Formula & Space group & Case & observed & Functional & Result \\
\hline
Ba$_3$S$_9$Ti$_2$Zr & P4mm & - & - & DFT-r2SCAN & ρ$_{calc}$ 4.170 g/cc; nearest-neighbor distance averaged over all atoms 2.589 Å; cell length a 4.895 Å; unit-cell edge length c 14.75 Å; average distance from the S site to the atoms in its nearest-neighbour shell 2.442 Å \\
CNRuV & P3m1 & - & - & DFT-r2SCAN & ρ$_{calc}$ 7.943 g/cc; nearest-neighbor distance averaged over all atoms 2.048 Å; cell length a 2.822 Å; unit-cell edge length c 10.79 Å; mean bond length between the V site and its 6 nearest neighbours 2.070 Å \\
O$_6$Pb$_2$SnZr & P4mm & - & - & DFT-PBEsol & ρ$_{calc}$ 8.505 g/cc; nearest-neighbor distance averaged over all atoms 2.138 Å; cell length a 5.795 Å; unit-cell edge length c 4.187 Å; mean bond length between the Sn site and its 5 nearest neighbours 2.044 Å \\
As$_2$In$_5$NP$_2$ & R3m & - & - & DFT-PBE & ρ$_{calc}$ 5.210 g/cc; nearest-neighbor distance averaged over all atoms 2.485 Å; cell length a 4.156 Å; unit-cell edge length c 51.14 Å; average distance from the In site to the atoms in its nearest-neighbour shell 2.542 Å \\
Y3Au3Sb4 & I-43d & +2.4% biaxial strain in the (001) plane & unstrained Y3Au3Sb4 (I-43d): density 9.35 g/cm³ (directly measured density) & DFT-r2SCAN & ρ$_{calc}$ 8.928 g/cc; nearest-neighbor distance averaged over all atoms 2.868 Å; shortest Sb–neighbor distance in the first coordination shell 2.785 Å; maximum first-shell Sb–neighbour separation r$_{max}$ 2.827 Å; strain component in the direction normal to (001) -1.855 % \\
Hg$_3$S$_5$TeZn$_3$ & P3m1 & - & - & DFT-r2SCAN & ρ$_{calc}$ 6.217 g/cc; nearest-neighbor distance averaged over all atoms 2.414 Å; cell length a 4.080 Å; unit-cell edge length c 20.12 Å; mean bond length between the Hg site and its 4 nearest neighbours 2.574 Å \\
ZrTa & R-3m & - & - & DFT-PBEsol & ρ$_{calc}$ 11.36 g/cc; nearest-neighbor distance averaged over all atoms 3.027 Å; cell length a 3.027 Å; unit-cell edge length c 15.03 Å; mean bond length between the Zr site and its 12 nearest neighbours 3.041 Å \\
AuIn$_3$ & Fm$\bar{3}$m & - & - & DFT-PBEsol & ρ$_{calc}$ 9.868 g/cc; nearest-neighbor distance averaged over all atoms 3.093 Å; cell length a 7.143 Å; mean bond length between the Au site and its 8 nearest neighbours 3.093 Å \\